Computed values

- GaO$_3$Sc (space group P6$_3$cm, #185): G0W0 from r2SCAN calculated band gap by G0W0 5.52 eV
- thortveitite-type calcium pyroarsenate: HSE06 magnetic moment 0.00 μB per atom
- cesium zirconate(110) (space group Cmcm, #63): r²SCAN ionization energy 3.27 eV
- Hf$_5$Te$_4$ (space group I4/m, #87): r²SCAN magnetic moment 0.00 μB per atom
- Te2O3F2 (space group P-1), (001) surface: r2SCAN+rVV10 semilocal electron affinity 3.53 eV, semilocal ionisation energy 7.46 eV
- Co$_4$Fe (space group I4/m, #87), In in dilute solid solution: r²SCAN heat of solution of In 1.03 eV, heat of solution of In at saturation 1.03 eV, change of volume by one atom of In 8.5 Å³
- CuPt$_2$Sn (space group I4/mmm, #139): LDA shear modulus 61 GPa, Young's modulus 168 GPa
- CaCd$_{12}$Mg$_3$Te$_{16}$(321) (space group I-43m, #217): r²SCAN surface energy 0.42 J/m²
- Ba$_{15}$O$_{64}$SnTi$_{24}$ (space group Cm, #8): r²SCAN magnetic moment 0.00 μB per atom
- tungsten trioxide (space group R3c, #161): HSE06 calculated band gap 3.53 eV; vs experiment: WO3 (P21/c): band gap = 2.8 eV (n-type)
- CuC3H2O4·H2O (space group Pmn21): r2SCAN+U+rVV10 (remark: the magnetic order is undecided) magnetic moment 0.08 μB per atom
- Y3BiO (space group Pm-3m): r2SCAN+rVV10 bulk modulus 85 GPa